First-principles data

Formula  System  Functional  Remark  Result
reaction Ru(C2H5)(Cp)* → Ru(Cp)* + C2H5* on Ru(10-11)  -  harmonic transition-state theory on RPBE//rev-vdW-DF2  an adsorbate's ring lies on the surface, and has nearly left its metal; the barrier may be too low, as DFT didn't follow the whole path; the barrier may be far too high, as the path may not begin at the reactant's lowest pose  log10 of the rate constant of the forward reaction in s⁻¹ at 200 °C 5.4; log10 of the rate constant of the forward reaction in s⁻¹ at 300 °C 6.6; log10 of the rate constant of the forward reaction in s⁻¹ at 400 °C 7.4
MoO2(acac)2* → MoO(acac)2* + O* on Mo(110), Al precoverage 14.3 nm⁻²  1.75 nm² cell, acac: acetylacetonate  harmonic transition-state theory on RPBE//rev-vdW-DF2  no saddle, as the path falls straight to the products; may be too fast, as any rise to the separated fragments isn't counted  log10 of the rate constant of the forward reaction in s⁻¹ at 200 °C 13.0; log10 of the rate constant of the forward reaction in s⁻¹ at 300 °C 13.1; log10 of the rate constant of the forward reaction in s⁻¹ at 400 °C 13.1; log10 of the probability of reaction per surface impingement from the gas at 300 °C 0.0
reaction CH3CH2C(O)CHCCCH* + O* → CH2CH2C(O)CHCCCH* + OH* on the Ir(100) surface  -  harmonic transition-state theory on optB88-vdW//rev-vdW-DF2  the same calculation in rev-vdW-DF2 missed its lab check on barriers; a lower path, on which other bonds change too, may exist  log10 k_fwd (s⁻¹ per site, unit coverages) at 200 °C -1.4; log10 k_fwd (s⁻¹ per site, unit coverages) at 300 °C 1.0; log10 k_fwd (s⁻¹ per site, unit coverages) at 400 °C 2.8; log10 of the reverse rate coefficient in s⁻¹ per surface site at 300 °C, for unit coverages of the reacting species -1.2
CH3CH(CH3)NH(a) → CH3CH(CH3)N(a) + H(a) on CoSi2(110)-Co/Si  -  harmonic transition-state theory on rev-vdW-DF2  this method missed its lab check on barriers  log10 of the rate constant of the forward reaction in s⁻¹ at 200 °C 3.3; log10 of the rate constant of the forward reaction in s⁻¹ at 300 °C 5.0; log10 of the rate constant of the forward reaction in s⁻¹ at 400 °C 6.2; log10 of the reverse rate coefficient in s⁻¹ per surface site at 300 °C, for unit coverages of the reacting species 4.7